Simulation summary

rVV10 predicts that V<sub>W</sub><sup>0</sup> (next to 6 Se) in trigonal Ta<sub>2</sub>W<sub>2</sub>SSe<sub>7</sub> in P3m1 (48-atom cell, μ<sub>i</sub> = μ<sub>i</sub>(pure element)) has an E<sub>f</sub> of 3.99 eV.
vdW-DF2 gives V<sub>Bi</sub><sup>0</sup> in tetragonal YAuBi<sub>2</sub> in P4/mmm (32-atom cell, μ<sub>i</sub> = μ<sub>i</sub>(pure element)) (remark: doubtful: it includes the strain energy of another functional's geometry) an E<sub>f</sub> of -0.99 eV.
PET-MAD-S 1.6 (machine-learned potential) predicts that Pb substituting for Al (next to 4 Ag and 8 Al) in Ag6Al5 in Cm (1 in 15) has a substitutional energy of 1.15 eV.
LDA+SOC predicts that cubic TiRuFeAl in F-43m has a magnetization M of 0.17 μB per atom.
r2SCAN+rVV10 predicts that Sc<sub>Al</sub><sup>0</sup> in tetragonal Mg<sub>4</sub>Sc<sub>5</sub>Al in P4/mmm (40-atom supercell) has an electronic DOS in a window of about ±0.4 eV centered on the Fermi energy of 0.982 states/eV per atom.
rev-vdW-DF2 gives the (001) surface of Ti3Rh in Cmcm (4.4 Å film) an electronic DOS in a window of about ±0.2 eV centered on the Fermi energy of 1.550 states/eV per atom.
HSE06 gives the (110) surface of AgCu5 in Amm2 (4.4 Å film) an electronic DOS in a window of about ±0.2 eV centered on the Fermi energy of 0.219 states/eV per atom.
r2SCAN+D3(BJ)-ATM predicts that the (001) surface of Ti3B3N in Cmcm (7.5 Å film) has an electronic DOS in a window of about ±0.2 eV centered on the Fermi energy of 0.456 states/eV per atom.
r²SCAN predicts that He<sub>i</sub><sup>0</sup> in cubic LiTl<sub>2</sub>FeF<sub>6</sub> in Fm-3m (30-atom supercell) has a theoretical maximum gap around the Fermi energy of 2.038 eV and a theoretical E<sub>LUMO</sub> − E<sub>HOMO</sub> of 2.038 eV.
r²SCAN gives a neutral O vacancy (4-fold site) in Li2SiO3 in Cmc21 (36-atom cell) a largest displacement of a host atom of 0.295 angstrom.
r²SCAN gives monoclinic Y<sub>7</sub>In<sub>2</sub>Se<sub>3</sub> in C2/m (remark: doubtful: the cell and its end members may not have kept one structure) a mixing enthalpy with respect to R-3m In<sub>3</sub>Se and R-3m Y<sub>3</sub>Se of -315.2 meV/atom.
SevenNet-l3i5 (machine-learned potential) gives triclinic Sc<sub>3</sub>In<sub>3</sub>Sb<sub>2</sub>Te<sub>4</sub> in P-1 a volume of 29.1 Å^3/atom.
DD-r2SCANH gives Eu<sub>La</sub> in La<sub>2</sub>Zr<sub>2</sub>O<sub>7</sub> pyrochlore (sublattice concentration 1/8) a theoretical E<sub>LUMO</sub> − E<sub>HOMO</sub> of 4.138 eV, a net spin magnetic moment per cell of 6 μ_B and a largest atomic spin magnetic moment of 5.982 μ_B.
r²SCAN gives a neutral Y vacancy in BaYB12 in Fm-3m (56-atom cell) an average outward movement of the atoms coordinating the defect site of 0.005 angstrom and a largest displacement of a host atom of 0.013 angstrom.
r²SCAN gives Sn<sub>Fe</sub> in cubic FeSi in Pm-3m (6.25% Sn substitution) an electronic DOS in a window of about ±0.4 eV centered on the Fermi energy of 0.399 states/eV per atom, a spin polarization near E<sub>F</sub> of 36.32 %, a net spin magnetic moment per cell of 1.931 μ_B and a largest atomic spin magnetic moment of 0.860 μ_B.
HSE06 predicts that the (110) face of tetragonal Mg<sub>2</sub>AuSn in P4/mmm (t<sub>film</sub> = 13.8 Å) has an electronic DOS in a window of about ±0.2 eV centered on the Fermi energy of 0.293 states/eV per atom.
PBEsol predicts that Sb substituting for Zr in ZrSiO4 in I41/amd (1 in 8) has a net spin magnetic moment per cell of 1 μ_B and a largest atomic spin magnetic moment of 0.248 μ_B.
HSE06 gives a sheet of trigonal MnSeTe in P3m1 (1L) a theoretical band-gap energy of 0.00 eV.
GFN1-xTB (tight binding) predicts that H<sub>i</sub><sup>0</sup> in monoclinic GeSi<sub>4</sub>C<sub>2</sub> in Cm (42-atom supercell) has an electronic DOS in a window of about ±0.4 eV centered on the Fermi energy of 0.141 states/eV per atom.
PBEsol predicts that the (11-20) face of trigonal LuCuZnAs<sub>2</sub> in P3m1 (t<sub>film</sub> = 8.1 Å) has an E<sub>surf</sub> of 0.92 J/m^2.
PBEsol gives V<sub>Si</sub><sup>0</sup> in orthorhombic NbMoSi in Pnma (24-atom supercell) an electronic DOS in a window of about ±0.4 eV centered on the Fermi energy of 0.680 states/eV per atom.
r²SCAN gives rhombohedral Ba<sub>2</sub>SrLu<sub>4</sub>O<sub>9</sub> in R32 a formation energy of -3.50 eV per atom.
PBEsol gives triclinic Al<sub>5</sub>InGa<sub>6</sub>O<sub>18</sub> in P1 a volume of 13.3 Å^3/atom.
LDA predicts that rhombohedral Mn<sub>3</sub>Sn<sub>2</sub>S<sub>2</sub> in R-3m has a largest atomic spin magnetic moment of 1.881 μ_B.
r²SCAN predicts that the (110) face of cubic VMnFeAl in F-43m (t<sub>film</sub> = 8.0 Å) (remark: doubtful) has a magnetization M of 0.91 μB per atom.
r2SCAN+D3(BJ)-ATM predicts that the (110) surface of TiV2 in I4/mmm (4.3 Å film) has a work function Φ of 4.49 eV.
HSE06 gives the (101) face of tetragonal Sc<sub>2</sub>Sb in P4/nmm (t<sub>film</sub> = 3.7 Å) an electronic DOS in a window of about ±0.2 eV centered on the Fermi energy of 0.843 states/eV per atom.
optB88-vdW predicts that H<sub>i</sub><sup>0</sup> in cubic Hf<sub>6</sub>Al<sub>2</sub>N in Fm-3m (36-atom cell, μ<sub>i</sub> = μ<sub>i</sub>(pure element)) (remark: doubtful: it includes the strain energy of another functional's geometry) has an E<sub>f</sub> of -0.42 eV.
HSE12s predicts that the (010) face of monoclinic Sc<sub>5</sub>MoN<sub>6</sub> in C2/m (t<sub>film</sub> = 9.3 Å) (remark: doubtful: it includes the strain energy of another functional's geometry) has an E<sub>surf</sub> of 2.70 J/m^2.
PBEsol+DMFT predicts that the (100) face of tetragonal LaRuNiAs<sub>2</sub> in P4/nmm (t<sub>film</sub> = 4.2 Å) has a max. long-lived d moment (PM state) of 0.334 μ_B, a max. instantaneous d moment of 1.570 μ_B and a quasiparticle mass renormalisation of 1.309.
r²SCAN predicts that the (010) face of monoclinic WTi<sub>2</sub>VC<sub>4</sub> in C2/m (t<sub>film</sub> = 6.0 Å) has an electronic DOS in a window of about ±0.2 eV centered on the Fermi energy of 0.493 states/eV per atom.
r2SCAN+SOC predicts that tetragonal TaCu<sub>2</sub>Al in P4/mmm has an electronic DOS in a window of about ±0.2 eV centered on the Fermi energy of 0.441 states/eV per atom and an average v<sub>F</sub> of 6.372 10⁵ m/s.